Calculated properties

- MoOI3 adsorbed on the (110) facet of tetragonal-phase MoSi2 terminated by molybdenum and silicon: detailed balance with unit sticking on optB88-vdW//rev-vdW-DF2 (remark: the same calculation in rev-vdW-DF2 missed its lab check on binding energies) log10 of the desorption rate constant in s⁻¹ (200 °C) -36.9, log10 of the desorption rate constant in s⁻¹ (300 °C) -27.1, log10 of the desorption rate constant in s⁻¹ (400 °C) -20.2
- CH2CHNCH2 adsorbate on Ni2Al3(10-11), Al-terminated: detailed balance with unit sticking on optB88-vdW//rev-vdW-DF2 (remark: the same calculation in rev-vdW-DF2 missed its lab check on binding energies) log10 of the desorption rate constant in s⁻¹ (200 °C) -15.5, log10 of the desorption rate constant in s⁻¹ (300 °C) -9.6, log10 of the desorption rate constant in s⁻¹ (400 °C) -5.4